{"compound": "trigonal La2Au6Zn", "space_group": "#164", "method": "r2SCAN", "E_f [eV/atom]": -0.7}
{"compound": "orthorhombic TiNb5Rh6", "space_group": "#71", "method": "r2SCAN", "E_f [eV/atom]": -0.5}